Computed values

## amorphous Si$_3$N$_4$ with 4.3×10¹⁴ cm⁻² NH$_2$ and 4.3×10¹⁴ cm⁻² NH, reaction N-H* + AlHMe2 → N-AlMe2* + H2 (AlHMe2 = hydridodimethylaluminium), slab cell with a surface area of 1.16 nm²
r2SCAN+rVV10 results
remark: its edge-sharing tetrahedra may be unusually reactive; one patch of a glass that a learned potential made; the slab has a lower form
length of the Al-N bond created by the reaction, measured in the product: 1.85 angstrom